tetragonal Al$_{2}$SiS in I-42d by DFT (r2SCAN) => unit-cell parameter a 5.545 Å, c 11.27 Å, ρ$_{calc}$ 2.188 g/cm3, mean nearest-neighbour distance 2.409 Å, average bond length from Al to its 4 closest atoms 2.414 Å